## conversion of Nb(N(CH₃)₂) to Nb plus N(CH₃)₂ (all adsorbed) on a NbSi₂(10-12) slab terminated by Si atoms
harmonic transition-state theory on optB88-vdW//rev-vdW-DF2 results
remark: the same calculation in rev-vdW-DF2 missed its lab check on barriers; the surface itself rearranges
log10 of the backward rate constant in site⁻¹ s⁻¹ at 300 °C and unit coverages: 6.2

## reaction AlI₂* + NiCl₂* → AlClI₂* + NiCl* on the Al/Ni-terminated NiAl(110) surface
rev-vdW-DF2 results
remark: further bonds break past the saddle
dTS(Ni-Cl), breaking bond: 2.39 Å
Al-Cl bond length in the transition state (forming bond): 3.17 Å
transition-state imaginary-mode wavenumber with immobile slab atoms, sign dropped: 27 cm⁻¹
Bader charge on the adsorbate in the transition state (net): -1.00 e
zero-point energy correction to the forward activation energy: -0.02 eV

## hydroxylated (0001) slab of hexagonal La₂O₃ (OH coverage: 10.0 nm⁻²), S atom (in C2H5S; bonded to C, and to La of the surface; accepting 4 H bonds from O) of reacted EtSH (split into C2H5S (on La) and H (on O)), θ = 0.83 nm⁻²
PBEsol ΔSCF on r2SCAN+rVV10 geometries results
remark: its lab check passed, but had no case like this; one of several forms of this termination; the surface is metastable, as it has a lower form; other products may be lower; a little less sure, as it converged slowly
S 2p3/2 core ionization energy (relative to the vacuum level of the surface with no adsorbate, calibrated using one experimental peak): 165.02 eV

## ScAl7N8 (Cm), Ag on Sc's site, an ordered alloy, with the pure elements as reservoirs
HSE results
remark: a hybrid suits this metal reservoir poorly; not checked against measurements
formation energy (EF = Eg/2): 7.77 eV
q minimizing the formation energy E_f(q) at EF = Eg/2 above the VBM: -2 e
formation energy E_f of the defect with charge +4 for a Fermi level at the top of the valence band: 6.94 eV
formation energy E_f of the defect with charge +1 for a Fermi level at the top of the valence band: 7.28 eV
formation energy E_f of the defect with charge 0 for a Fermi level at the top of the valence band: 8.58 eV
formation energy E_f of the defect with charge -1 for a Fermi level at the top of the valence band: 10.54 eV

## dissociative ionization of gas-phase CoHF₂ by electron impact to give CoF₂⁺ + H + 2e⁻
PBE0-D3(BJ)//ωB97X-D3(BJ) results
remark: not checked against measurements
thermochemical threshold at 0 K: 12.19 eV

## O_i in a-In-Ga-Zn-O (In:Ga:Zn = 2:1:2), site where the defect of charge 0 relaxes into a peroxide species, one O with Ga and In neighbors at 1.98 and 2.24 Å, its partner with Zn neighbors at 1.95 and 1.99 Å
DD-PBE0 results
remark: a learned potential made the glass; not checked against measurements, and a related check on crystals missed; one site in one model
(2-/0) thermodynamic transition level below the conduction band edge: 1.20 eV
(2-/0) thermodynamic transition level above the valence band edge: 1.87 eV

## isolated system of one neutral lithium atom and one neutral strontium atom, energy: CM frame, scattering: classical, potential: repulsive part, state: lowest found
scalar-relativistic Hartree-Fock results
remark: not checked against measurements
momentum-transfer cross section at 100 eV: 2.20 Å²
momentum-transfer cross section at 300 eV: 1.05 Å²
momentum-transfer cross section at 1000 eV: 0.423 Å²
momentum-transfer cross section at 3000 eV: 0.152 Å²

## gas-phase reaction GeBr4 + NH3 → GeBr3(NH2) + HBr
CCSD(T)//PBE0-D3(BJ) results
remark: not checked against measurements; the barrier from the reactants' complex may be much higher
enthalpy of activation at 298 K (one step, relative to separated reactants): 68.5 kJ mol⁻¹

## CoSi2 (Fm-3m), Na migration by the vacancy mechanism, on Si's site, paired with a vacancy of Si
RPBE on r2SCAN geometries results
remark: the same calculation in r2SCAN missed its lab check
diffusion activation energy at constant vacancy concentration: 0.60 eV

## non-crystalline In-Zn oxide of metal composition In:Zn = 1:5, Zn atom (bonded to 5 O at 2.06 to 2.09 Å), quenched sample no. 1, free of defects
LAK on r2SCAN geometries results
remark: such values missed their lab check; a learned potential made the glass
C_Q (e²qQ/h) of ⁶⁷Zn: 15.0 MHz

## the gas-phase reaction GaH2Br → GaHBr + H
ωB97M(2)//PBE0-D3(BJ) results
remark: not checked against measurements
bond dissociation energy at 298 K (as an enthalpy): 327.6 kJ mol⁻¹

## surface-hydroxylated m-HfO₂(-111) (2.3 OH_t and 2.3 OH_br per nm²), O atom (bonded to H and O; donating an H bond to O) of intact adsorbed H2O2, θ = 0.76 nm⁻²
r2SCAN on r2SCAN+rVV10 geometries results
remark: less sure, as electrons probably drifted into a level that the hole pulls down
final-state Bader charge of O, including the core-hole charge: -0.38 e
increase in the adsorbate's Bader electron population with the core hole (an overestimate of the charge transfer): 0.32

## Ta₅Ge₃B (#193), r2SCAN lattice parameters and atomic positions
LAK results
ρ₀λ product along a (constant mean free path approximation): 19.4 ×10⁻¹⁶ Ω m²
product of bulk resistivity and electron mean free path for current along c, with constant mean free path: 12.4 ×10⁻¹⁶ Ω m²
ρ0λ from the directionally averaged conductivity in the constant-mean-free-path approximation: 16.3 ×10⁻¹⁶ Ω m²

## acid ionization [Sb(C₂H₃O₂)(OH)₂(H₂O)](aq) ⇌ H⁺(aq) + [Sb(C₂H₃O₂)(OH)₃]⁻(aq), ligand, in any protonation state: acetate
LC-ωPBE-D3(BJ)/SMD//B3LYP-D4 with no outer waters and a literature proton hydration energy results
remark: the same calculation in ωB97M-V/SMD missed its lab check; the method's mean absolute error on like measurements is 4.1 log units
pKa value at 25 °C: 8.3

## SiHF3 adsorbed on Si-terminated C54-TiSi2(111)
r2SCAN+rVV10//rev-vdW-DF2 results
remark: the same calculation in rev-vdW-DF2 missed its lab check; a pose with a barely broken bond is lower; some starts fell apart, so it may be short-lived
adsorption energy, with more negative values meaning stronger binding: -0.21 eV
formation energy w.r.t. HF(g) + SiH₄(g) + H₂(g): -4.36 eV

## amorphous In-Ga-Zn oxide (In:Ga:Zn = 5:1:3), O atom (bonded to 1 In, 1 Ga and 1 Zn; to 2 In, 1 Ga and 1 Zn without the defect; 2.85 Å from the defect) at an O vacancy (charge +2; the missing O was bonded to 3 In; nearest metals In at 2.1 Å, In at 2.4 Å, In at 2.5 Å, Ga at 3.1 Å and Zn at 3.5 Å)
r²SCAN results
remark: such values missed their lab check; a learned potential made the glass
nuclear quadrupole coupling constant C_Q of ¹⁷O: 4.80 MHz
electric field gradient asymmetry parameter: 0.56

## amorphous Ga-Zn oxide (Ga:Zn = 1:5), O atom (bonded to 1 Ga and 3 Zn; 3.02 Å from the defect) at interstitial H (charge -1; as H on metal; nearest metals Zn at 1.6 Å, Zn at 1.7 Å, Zn at 3.2 Å, Zn at 3.2 Å and Zn at 3.2 Å)
HSE06 on r2SCAN geometries results
remark: such values missed their lab check; a learned potential made the glass; usually not the lowest form at this charge; the sign means little, as η is near 1
nuclear quadrupole coupling constant C_Q of ¹⁷O: 2.86 MHz

## hydroxylated α-Al₂O₃(0001) with a bridging OH density of 15.3 nm⁻², band of the O-H stretch of weakly hydrogen-bonded OH bonded to two Al (mixed with the O-H stretch of hydrogen-bonded OH bonded to two Al; one mode per cell) at the reacting site after the step O-H* + SiMe3Cl → O-SiMe3* + HCl, 1.4 nm² supercell
r2SCAN+rVV10 results
remark: not checked against measurements; the product may have lower forms
absolute IR intensity A per cell (E-field perpendicular to the surface): 120 km/mol

## cubic yttria, Hᵢ–Al_Y, lowest-energy configuration for each charge state
HSE results
remark: the pair may not be bound; not checked against measurements
P_min (q = -1, EF at VBM), lowest principal value of the elastic dipole tensor Pij (P > 0 for expansion): -14.2 eV
middle principal elastic dipole moment at charge -1, Fermi level at VBM (sign convention: positive expands the crystal): -10.3 eV
largest principal elastic dipole component, q = -1, Fermi level referenced to and set at the VBM (positive sign for lattice dilation): -8.0 eV

## Hf-substituted wurtzite AlN (cation-site fraction 12.5%) with compensating cation vacancies (cation-site fraction 4.17%), fully relaxed Al₄₀Hf₆N₄₈ supercell, one special quasi-random structure
HSE results
longitudinal wave velocity along the c axis at constant electric displacement: 8.30 km s⁻¹

## Si₀.₅Ge₀.₅(100)-(2×1) surface, each dimer atom capped by one H, etch step (*Ge)2(*SiH)GeF + HF(g) + H2O(g) → (*Ge)2GeF2 + *SiH2 + H2O(g) (HF breaking the Ge-Si dimer bond, with H2O as the proton's relay), surface unit cell of 1.22 nm²
transition-state theory on RPBE//r2SCAN+rVV10 results
remark: r2SCAN+rVV10 missed its lab check on barriers; one random arrangement of the alloy
lg(k/s⁻¹) at 25 °C, reactant already adsorbed: -16.6
lg(k/s⁻¹) at 250 °C, reactant already adsorbed: -4.5
lg(k/s⁻¹) at 600 °C, reactant already adsorbed: 2.0

## amorphous multicomponent oxide with In, Ga and Zn cations in a mole ratio of 3:1:2, 36 In atoms, quenched sample no. 2, free of defects
LAK on r2SCAN geometries results
remark: such values missed their lab check, which had only other elements; a learned potential made the glass
¹¹⁵In C_Q magnitude averaged over all sites: 191 MHz
mean indium-115 quadrupolar coupling magnitude C_Q for the 17 atoms with 5 oxygen nearest neighbours: 220 MHz
mean indium-115 quadrupolar coupling magnitude C_Q for the 18 atoms with 6 oxygen nearest neighbours: 164 MHz

## gas-phase reaction Y(MeCp)3 + HF → Y(MeCp)2F + MeCpH
PBE0-D3(BJ) results
remark: not checked against measurements
reaction enthalpy at 298 K: -44.9 kJ mol⁻¹
reaction entropy at 298 K and 1 bar: 67 J/(mol K)

## a free-standing (001) film of 6 cation layers cut from polar orthorhombic (Pca21) Hf0.5Zr0.5O2, polar axis c, Hf and Zr in alternate planes, 1×2 cell, with 2 × (OH⁻ added on the positive face and H⁺ added on the negative face), doped with 1 La for Hf and 1 interstitial H per 53 Å² cell, dopants in the outermost cation layer at the polarization's positive face
PBEsol on r2SCAN+rVV10 geometries results
remark: not checked against measurements; sensitive to the arrangement of H
change in vacuum-level discontinuity on dopant incorporation (surface with positive polarization charge minus surface with negative polarization charge): -0.54 eV

## bare rutile TiO2(110), Si atom (in C3H9Si; bonded to 3 C, and to O of the surface) of the adsorbed product of the step SiMe3(NMe2) → SiMe3* + NMe2*, coverage 0.87 per nm²
HSE06 ΔSCF on r2SCAN+rVV10 geometries results
remark: its lab check passed, but had no case like this; the product may have lower forms
Si 2p3/2 core ionization energy (relative to the vacuum level of the surface with no adsorbate, calibrated using one experimental peak): 106.43 eV

## aqueous equilibrium [Hf(H2O)8]⁴⁺ + Cl⁻ ⇌ [HfCl(H2O)7]³⁺ + H2O
ωB97M-V/SMD//B3LYP-D4 with 12 explicit outer waters results
remark: this method missed its lab check; the method's mean absolute error on like measurements is 1.8 log units
log10 of the association constant at 25 °C: -6.3
ΔG°_rxn(25 °C): 36.2 kJ mol⁻¹

## amorphous multicomponent oxide with In, Ga and Zn cations in a mole ratio of 4:2:3, O atom (bonded to 3 In and 1 Ga at 1.90 to 2.29 Å), quenched sample no. 6, free of defects
LAK on r2SCAN geometries results
remark: such values missed their lab check; a learned potential made the glass
nuclear quadrupole coupling constant C_Q of ¹⁷O: 3.57 MHz

## Mn diffusion along the Σ9 (221)[1-10] STGB in fcc Cu
r²SCAN results
remark: this method missed its lab check
segregation energy relative to the most stable site in bulk Cu (negative = favourable): -0.11 eV

## freestanding (011)-oriented monoclinic ZrO₂ (P21/c) thin film with a thickness of 4 cation layers, clean surface
HSE06 on r2SCAN+rVV10 geometries results
remark: not checked against measurements; the k-mesh can miss a band edge
depth of the bulk conduction band minimum below the mean vacuum level of the two faces: 1.77 eV

## gas-phase reaction AlH2(dmap) → AlH(CH3N(CH3)CH2CH(CH2)O) + H2, dmap: 1-dimethylamino-2-propoxide
ωB97M(2)//PBE0-D3(BJ) results
remark: not checked against measurements
reaction enthalpy at 298 K: 133.1 kJ mol⁻¹

## dissociation of CClI₂⁻ into CClI⁻ and I in the gas phase
ωB97M-V//ωB97X-D3(BJ) results
remark: not checked against measurements
D(0 K): 2.06 eV

## Ru (0001), bare, reaction Ru(chd)(CO)3 → C9H7O3Ru* + H* (by C-H scission; Ru(chd)(CO)3 = tricarbonyl(1,3-cyclohexadiene)ruthenium) at a full inhibitor layer of ethanol (bound by EtOH → C2H5O* + ½ H2; 5.7 per nm²), 1.57 nm² surface unit cell
r2SCAN+rVV10 results
remark: not checked against measurements; no path to this product was searched; the inhibitors move aside, over an unknown barrier
reaction energy with the products still adsorbed, referenced to the separated reactants: -1.92 eV